compound	space group	theory	result
Fr$_{3}$As$_{2}$Br$_{9}$	P$\bar{3}$m1	r2SCAN+rVV10	V$_{zz}$ at the As nucleus -3.17 ×10²¹ V/m²; electric field gradient asymmetry η at the arsenic nucleus 0.00; As NQCC (absolute value) 23.8 MHz; highest ν$_{NQR}$(As) 11.9 MHz
(C$_{4}$H$_{4}$N$_{2}$)(C$_{4}$H$_{4}$O$_{4}$)	P$\bar{1}$	r2SCAN+rVV10 shifted to the HSE06 gap	n$_{∞}$ 1.72; ε$_{∞}$ 2.95; n(589 nm) 1.75; optical birefringence (λ → ∞) 0.417; birefringence (λ = 589 nm) 0.460; Abbe coefficient 27
C$_{2}$H$_{8}$N$_{4}$O$_{4}$Se	P$\bar{1}$	r2SCAN+rVV10	K$_{0}$ 21 GPa
Sc4Pt5Zn	P4/mmm	r²SCAN	C11 190 GPa; C12 139 GPa; C13 134 GPa; C33 205 GPa; C44 56.5 GPa; C66 66.6 GPa
CsInO$_{2}$	I$\bar{4}$2d	r2SCAN shifted to the HSE06 gap	ordinary index n$_{o}$ at 589 nm (E ⊥ c) 1.91; RI at 589 nm (along c) 1.87
Ca$_{2}$PdGa$_{2}$	C2/m	r²SCAN	ρλ along the worst axis 46.1 ×10⁻¹⁶ Ω m²
LaSc$_{2}$Cu$_{6}$	P6/mmm	r²SCAN	ρλ along the worst axis 11.5 ×10⁻¹⁶ Ω m²
Ba3Lu2O7	I4/mmm	r²SCAN	plasma frequency ω$_{p}$ 2.08 eV; Fermi velocity v$_{F}$ (rms) 3.20 ×10⁵ m/s; ρλ 42.6 ×10⁻¹⁶ Ω m²; ħω_p,min 0.45 eV; ω$_{p}$,max 2.52 eV; product of resistivity and electron mean free path along the most favourable axis 30.0 ×10⁻¹⁶ Ω m²
La3Sc7Ir4	C2/m	r²SCAN	average QTAIM charge of La 1.16 e; average QTAIM charge of Sc 1.13 e; average QTAIM charge of Ir -2.84 e
SrCaPd$_{2}$Zn	Imm2	r²SCAN	C44 20.3 GPa; C55 21.5 GPa; C66 36.4 GPa
VTe3	Cmcm	r2SCAN+rVV10	log-log slope of magnetic moment versus volume 3.15; B 31.0 GPa
Sc$_{2}$AuSi$_{2}$	C2/m	r²SCAN	scandium 3d density of states at the Fermi energy per eV per scandium atom 0.91; gold 5d density of states at the Fermi energy per eV per gold atom 0.096; silicon 3p density of states at the Fermi energy per eV per silicon atom 0.19
SrGaZr₂N₄ (strontium gallium zirconium nitride)	Cmcm	r²SCAN	lightness (L*) 57; a* -6; b* value 3; C* value in CIELAB color space 6
MoCr$_{2}$Pd$_{9}$	P4/mmm	r²SCAN	Cr NQCC (absolute value) 1.54 MHz; highest ν$_{NQR}$(Cr) 0.772 MHz
Na$_{2}$In$_{2}$B$_{2}$P$_{4}$O$_{16}$(OH)$_{2}$	P2$_{1}$/c	HSE	computed bandgap 6.4 eV
Ag$_{4}$Si	P$\bar{4}$2$_{1}$c	r²SCAN	Bader volume averaged over Ag sites 18.5 Å3; Bader volume averaged over Si sites 14.0 Å3